Simulation summary

formula & space group & case & functional & remark & result \\
\hline
the gas-phase dissociation TiCl3(OCH2CF3) → TiCl3 + OCH2CF3 & - & - & ωB97M-V//ωB97X-D3(BJ) & not checked against measurements & bond cleavage energy at 0 K 3.78 eV \\
copper (Cu) & Fm-3m, no. 225 & Re on Cu's site at the 1/2⟨110⟩ edge dislocation, slip vector 1/2⟨110⟩ on (111), line sense along ⟨112⟩, one defect per 8.7 Å of dislocation length & PBEsol & the same calculation in r2SCAN missed its lab check & Eb to the dislocation, positive if attractive 0.11 eV \\
vacancy-compensated La-doped Hf0.5Zr0.5O2 in the antipolar Pbca structure, 6.25% La on cation sites, 1.56% V_O on O sites & - & epitaxially strained to the (111) plane of the polar phase at -3% biaxial strain, in its own lowest-energy orientation, single Hf15Zr15La2O63 SQS & r2SCAN & not checked against measurements & smallest pseudocubic lattice constant 5.000 Å; intermediate pseudocubic lattice parameter 5.066 Å; longest pseudocubic lattice constant 5.228 Å \\
wurtzite ZnO with Sn on 4.17% of the cation sites and compensating vacancies on 4.17% of the cation sites & - & stress-free, one quasi-random Zn44Sn2O48 cell & HSE06 & not checked against measurements & cell length a 3.273 Å; cell length c 5.202 Å \\
Ru(0001), with a quarter layer of O in hcp hollows (2×2) & - & C atom (bonded to 3 H and Si; one of 2 alike) of intact adsorbed SiMe2(NMe2)2, coverage 0.99 per nm² & RPBE ΔSCF on r2SCAN+rVV10 geometries & its lab check passed, but had no case like this; the hole is probably overscreened in this small cell; a charge-transfer final state, so the main line may lie higher & C 1s XPS peak position on a Fermi-referenced binding-energy scale calibrated with one measured line 284.95 eV \\
gaseous Zr(NCO)(OMe)3 & - & name: (isocyanato)trimethoxozirconium & binary-encounter-Bethe (BEB) theory on Hartree-Fock orbitals with an ωB97M-V threshold & not checked against measurements; Hartree-Fock's electronic state may differ from DFT's & rate coefficient for ionization by electron impact (Maxwell–Boltzmann distribution, k_BT_e = 2 eV) 2.9e-16 m³/s; rate coefficient for ionization by electron impact (Maxwell–Boltzmann distribution, k_BT_e = 3 eV) 2.7e-15 m³/s; rate coefficient for ionization by electron impact (Maxwell–Boltzmann distribution, k_BT_e = 5 eV) 2e-14 m³/s; rate coefficient for ionization by electron impact (Maxwell–Boltzmann distribution, k_BT_e = 10 eV) 1.2e-13 m³/s \\
gas-phase reaction MoO2Br2 + SiH3OSiOSiH3 → MoO2(SiBr(OSiH3)2)Br & - & second reactant: a molecular model of a twofold Si, which is a silylene; surface modeled: silica & PW6B95-D3(BJ)//ωB97X-D3(BJ) & not checked against measurements & ΔHTS (298 K, singlet, step 2 of 2, vs. separated reactants) -119.7 kJ/mol \\
(100) HfF4 & - & reaction Hf(acac)* + F* + Sn(acac)2(g) → Hf(acac)2* + SnF(acac)(g) at a top Hf atom (originally bonded to 6 F), 1.52 nm² surface cell & ωB97M-V//r2SCAN+rVV10 & not checked against measurements; a state may be metastable & reaction energy of ligand uptake -0.45 eV \\
calcium fluoride (CaF2) & Fm-3m, no. 225 & C1 (fluorite) structure, fully relaxed tensile deformation in the [111] direction & RPBE & not checked against measurements; in r2SCAN an instability sets in before the peak & engineering tensile strain at peak stress 11.5 % \\
Al-doped wurtzite Ga0.75Sc0.25N with Al on 50% of cation sites & - & relaxed lattice parameters and positions (zero stress), one Al24Sc12Ga12N48 SQS, no configurational averaging & PBEsol & - & cell length a 3.239 Å; cell length c 5.064 Å \\
single Cs adatom on a free-standing pristine 1T-HfSe2 monolayer & - & - & r2SCAN+rVV10 & not checked against measurements; may not be converged & through-sheet diffusion barrier from where the atom lands 7.83 eV \\
amorphous In-Ga-Zn-O (In:Ga:Zn = 2:3:1) & - & O atom (bonded to 2 Ga and 2 Zn; 2.93 Å from the defect) at interstitial H (charge +1; as a hydroxyl; nearest metals Ga at 2.4 Å, Ga at 2.7 Å, In at 2.7 Å, Zn at 2.8 Å and Ga at 2.9 Å) & LAK on r2SCAN geometries & such values missed their lab check; a learned potential made the glass & C_Q(¹⁷O) -1.84 MHz \\